Crystal; Space group; Case; Theory; Remark; Result
Mo2N; I41/amd; Ni migration by the vacancy mechanism, on Mo's site, paired with a vacancy of Mo; PBEsol on r²SCAN geometries; "not checked against measurements; the host's order may not be its lowest; the perfect host can distort, which makes this less sure; may not be converged with the cell's size"; solute–vacancy binding energy (positive = attractive) -0.09 eV
electron attachment to an isolated HfCl2(NH2)2 molecule with dissociation into neutral HfCl2(NH2) and the NH2⁻ anion; -; -; B2GP-PLYP-D3(BJ)//ωB97X-D3(BJ); not checked against measurements; minimum energy thermochemically required for the reaction at 0 K 3.98 eV
single gas-phase pair of neutral Cd and Hg atoms; -; best candidate found for the electronic ground state; scalar-relativistic r²SCAN; -; "energy of the next electron configuration found above the lowest at 1.5 Å separation 0.15 eV; energy of the next electron configuration found above the lowest at 1.6 Å separation 0.31 eV; energy of the next electron configuration found above the lowest at 1.8 Å separation 0.93 eV"
aqueous conversion of [CoCl3(H2O)3]⁻ (distorted octahedral, quartet) to [CoCl3(H2O)]⁻ (tetrahedral, quartet); -; atom balance closed with H2O(liq); ωB97M-V/SMD//B3LYP-D4 with no outer waters; not checked against measurements; Gibbs energy change under standard-state conditions at 25 °C -23.0 kJ mol⁻¹
reaction BF3(OH2)(g) + e⁻ → BF3⁺(g) + H2O(g) + 2e⁻; -; -; PBE0-D3(BJ)//ωB97X-D3(BJ); not checked against measurements; minimum energy thermochemically required for the reaction at 0 K 15.38 eV
sublimation 1/2 In2(C7H10F6NO2)2(Me)4(s) → InC9F6H16NO2(g) (C7H10F6NO2 has SMILES COCCNCC([O-])(C(F)(F)F)C(F)(F)F); -; molecular crystal, space group P21/c, Z = 2 in the primitive cell; rev-vdW-DF2; this method missed its lab check on differences between like compounds; change in zero-point vibrational energy (ZPVE) upon sublimation -6.1 kJ mol⁻¹
gas-phase dissociative electron attachment e⁻ + Rh(dmae)2 → Rh(dmae) + dmae⁻; -; dmae: 2-dimethylaminoethoxo; B2GP-PLYP-D3(BJ)//ωB97X-D3(BJ); "not checked against measurements; a ground state's spin is unsure"; minimum energy thermochemically required for the reaction at 0 K 3.30 eV
adsorbed layer of Zn atoms on Cu(111); -; A = 0.9 nm²; rev-vdW-DF2; "not checked against measurements; lies above a mixture of thinner and denser layers in rev-vdW-DF2"; "coverage-averaged adsorption energy at 4.4/nm², per adsorbate, negative when stable -1.22 eV; coverage-averaged adsorption energy at 6.7/nm², per adsorbate, negative when stable -1.24 eV; coverage-averaged adsorption energy at 8.9/nm², per adsorbate, negative when stable -1.28 eV; coverage-averaged adsorption energy at 11.1/nm², per adsorbate, negative when stable -1.31 eV; coverage-averaged adsorption energy at 13.3/nm², per adsorbate, negative when stable -1.34 eV; coverage-averaged adsorption energy at 15.5/nm², per adsorbate, negative when stable -1.37 eV"
AlN(10-10), with one F on each top Al and one H on each top N, after replacing 6.5 N per nm² by 3 F each; -; reaction N(surface) + 3/2 F2(g) → 3 F(surface) + 1/2 N2(g), cell area 0.93 nm²; RPBE//r²SCAN+rVV10; "not checked against measurements; a rebuilt layer, which a real surface needn't reach"; average reaction energy from zero to this coverage -9.92 eV
clean Si(001)-2×1, with its top two layers of Ge; -; neutral Al atom on Si's site, 2.36 nm² cell; HSE06-D3(BJ)//r²SCAN+rVV10; "r2SCAN+rVV10 missed its lab check; includes a rearrangement of the surface; its electronic state is in doubt"; ΔE_seg (L9 → L3, sub-dimer-row site), <0 favourable -0.70 eV
amorphous MoO3 surface bearing 4.1 OH groups per square nanometer, a model of the native oxide on Mo metal; -; "reaction O-H* + MoO2Cl2 → O-MoO2Cl* + HCl at a full inhibitor layer of butylphosphonic acid (bound by BuPO3H2 + OH* → PC4H10O3* + H2O; 3.4 per nm²), less one molecule per cell,, supercell area of 1.46 nm²"; optB88-vdW//r²SCAN+rVV10; "not checked against measurements; one patch of a glass that a learned potential made; the reference layer relaxed to a lower form"; reaction energy to the fully separated products, referenced to the separated reactants 0.02 eV
phosphosilicate glass (PSG) with P:Si = 1:8 (Si32P4O74 model); -; one HF molecule, static geometry at the minimum-energy site of one simulation cell, centre 2.23 Å from the closest atom of the guest-free glass, closest contact H···O = 1.48 Å; r²SCAN+rVV10; the glass is a bond-switching model; "net Bader charge on the molecule -0.06 e; molecular bond length d 0.978 Å; maximum atomic displacement of the glass 0.18 Å; energy cost of deforming the glass 0.12 eV"